Computed values

monoclinic Tl2PaBr6 (P21/c, monoclinic) by r2SCAN+rVV10 → formation energy per atom -1.40 eV atom⁻¹
orthorhombic FrAgS (Cmcm, orthorhombic) by r2SCAN+rVV10 → electron m* (∥ c) 0.29 m_0, electron effective mass along b 0.29 m_0, electron effective mass along [100] 0.99 m_0
tetragonal CrCo2Ru (P4/mmm, tetragonal) by r2SCAN → Cr 3d electron count per atom (filled states) 5.0, barycentre of the filled part of the Cr 3d band referenced to the Fermi energy -2.51 eV, Co 3d electron count per atom (filled states) 7.7, barycentre of the filled part of the Co 3d band referenced to the Fermi energy -2.64 eV, Ru 4d electron count per atom (filled states) 7.4, barycentre of the filled part of the Ru 4d band referenced to the Fermi energy -3.15 eV
triclinic Ag2S2O7 (P-1, triclinic) by r2SCAN shifted to the HSE06 gap → refractive index n for 589 nm light polarised at 49° to the c axis 1.75, refractive index at 589 nm for light polarized at 30° to a 1.75, principal refractive index at 589 nm (15° from b) 1.76
C5HF4N (Pnma) by r2SCAN+rVV10 shifted to the HSE06 gap → index of refraction for a-polarized light (589 nm) 1.54, refractive index at 589 nm for light polarized along b 1.89, index of refraction for c-polarized light (589 nm) 1.66
tetragonal Zr8Pd3In (P4/mmm, tetragonal) by r2SCAN → colour parameter L* 82, a* coordinate in CIELAB color space 0.00, b* 2, chroma in the CIE L*a*b* colour space 2
tetragonal ScRh2IrB (P4/mmm, tetragonal) by r2SCAN → interband imaginary permittivity ε″ at 3 eV 20, interband imaginary permittivity ε″ at 5 eV 10
Cs2NbOCl5 (I4mm) by r2SCAN → r2SCAN-calculated gap in the absence of spin-orbit effects 2.40 eV
monoclinic Pb(SeO3)2 (P21/c, monoclinic) by r2SCAN → ρ_calc 5.26 g/cm^3; vs experiment: Pb(SeO3)2 (monoclinic): density 5.461 g/cm³ (X-ray diffraction)
orthorhombic La6In5Ge (Cmmm, orthorhombic) by r2SCAN → La 5d PDOS at E_F (states/eV/La atom) 0.83, La 4f PDOS at E_F (states/eV/La atom) 0.11, In 5s PDOS at E_F (states/eV/In atom) 0.048, In 5p PDOS at E_F (states/eV/In atom) 0.40, Ge 4s PDOS at E_F (states/eV/Ge atom) 0.045, Ge 4p PDOS at E_F (states/eV/Ge atom) 0.39
Sr8Ga2Sn (C2/m) by r2SCAN → atomic volume 39.2 A^3/atom
monoclinic Ca2YNbO6 (C2/m, monoclinic) by r2SCAN → Nb–O nearest-neighbor distance 1.99 angstrom, Y–O nearest-neighbor distance 2.22 angstrom, Ca–O nearest-neighbor distance 2.32 angstrom